[r²SCAN] CaNb2O3(PO4)2 in C2/c: root mean square displacement (RMSD) of Ca along the crystallographic a axis at 298 K = 0.099 Å, root-mean-square displacement of calcium atoms along b at 298 K = 0.081 Å, √⟨u_c²⟩ of Ca at 298 K = 0.091 Å, root mean square displacement (RMSD) of Nb along the crystallographic a axis at 298 K = 0.064 Å, root-mean-square displacement of niobium atoms along b at 298 K = 0.067 Å, √⟨u_c²⟩ of Nb at 298 K = 0.069 Å
[r²SCAN] Sr2Cu3O5 in Cmmm: root mean square displacement (RMSD) of O along the crystallographic a axis at 298 K = 0.075 Å, root-mean-square displacement of oxygen atoms along b at 298 K = 0.072 Å, √⟨u_c²⟩ of O at 298 K = 0.111 Å